First-principles data

Within PBEsol+SOC, Cs$_{2}$CaI$_{4}$ [I4/mmm] (remark: doubtful: it includes the strain energy of another functional's geometry) is found to have an energy of formation of -1.75 eV/atom.

Within TM, Hf2PtPd [P4/mmm] (remark: doubtful: it includes the strain energy of another functional's geometry) is found to have an energy of formation of -0.75 eV/atom.

CsK2Br3 [P-3m1] was studied in PET-MAD-S 1.6+D3(BJ) (machine-learned potential), where its energy of formation equals -2.17 eV/atom.

Within DFT (LDA), Sr$_{2}$PdSe [R$\bar{3}$m] (remark: doubtful: it includes the strain energy of another functional's geometry) is found to have an energy of formation of -1.16 eV/atom.

Within vdW-DF-cx, Pd$_{4}$ZnCuAl$_{2}$ [Cmmm] (remark: doubtful: it includes the strain energy of another functional's geometry) is found to have an energy of formation of -0.71 eV/atom.

YMnSi [P4/nmm] was studied in DFT (LDA) (remark: doubtful: it includes the strain energy of another functional's geometry), where its energy of formation equals -0.55 eV/atom.

Within DFT (r2SCAN), Hg3ZnS4 [R3m] is found to have an energy of formation of -0.39 eV/atom.

Within DFT (PBEsol), YScCTe [P-6m2] is found to have an energy of formation of -0.91 eV/atom.

TiTaW6 [Amm2] was studied in vdW-DF (remark: doubtful: it includes the strain energy of another functional's geometry), where its energy of formation equals -0.06 eV/atom.

Within PET-MAD-S 1.6 (machine-learned potential), W$_{8}$Hg [I4/mmm] is found to have an energy of formation of 0.27 eV/atom.

Within DFT (r2SCAN), Li2TlAlSe2S2 [C2] is found to have an energy of formation of -1.07 eV/atom.

Cs$_{2}$BaMgI$_{2}$Br$_{4}$ [I4/mmm] was studied in MACE-MPA-0+D3(BJ) (machine-learned potential), where its energy of formation equals -1.99 eV/atom.